Simulation summary

Sc5Mn2Al4 in Pbam, No. 55; DFT (r2SCAN); manganese site moment 3.48 Bohr magnetons
PdCrIrO6 in P-31c, No. 163; DFT (r2SCAN); palladium site moment 0.11 Bohr magnetons; chromium site moment 1.88 Bohr magnetons; iridium site moment -0.49 Bohr magnetons; oxygen site moment -0.11 Bohr magnetons
FeRhPtGa in I-4m2, No. 119; DFT (r2SCAN); iron site moment 3.37 Bohr magnetons; rhodium site moment 0.52 Bohr magnetons; platinum site moment 0.25 Bohr magnetons
CoFeSbO6 in P-31c, No. 163; r²SCAN+U; cobalt site moment 1.04 Bohr magnetons; iron site moment 4.05 Bohr magnetons; oxygen site moment 0.08 Bohr magnetons
Fe2NiZn in P4mm, No. 99; DFT (r2SCAN); nickel site moment 0.47 Bohr magnetons; zinc site moment -0.05 Bohr magnetons
Zr4VFe5 in P4/mmm, No. 123; DFT (r2SCAN); vanadium site moment -1.85 Bohr magnetons
Na2Mn2CrS6 in C2/m, No. 12; DFT (r2SCAN); manganese site moment 3.47 Bohr magnetons; chromium site moment 2.74 Bohr magnetons
VFe6Pd12 in R-3, No. 148; DFT (r2SCAN); vanadium site moment -1.92 Bohr magnetons; iron site moment 3.34 Bohr magnetons
Mo2Co3Ga in P63/mmc, No. 194; DFT (r2SCAN); molybdenum site moment 0.31 Bohr magnetons; cobalt site moment 1.90 Bohr magnetons; gallium site moment -0.04 Bohr magnetons
FeNi3 in C2/m, No. 12; DFT (r2SCAN); iron site moment 3.04 Bohr magnetons [measured: FeNi3 (Cu3Au type (L1_2), Pm-3m): ordered moment 2.97 μB (for Fe, 298 K, neutron diffraction and magnetization)]
TaCo4B2 in Cmmm; DFT (r2SCAN); boron site moment -0.05 Bohr magnetons
CrMn3Rh12 in P4/mmm, No. 123; DFT (r2SCAN); chromium site moment -2.41 Bohr magnetons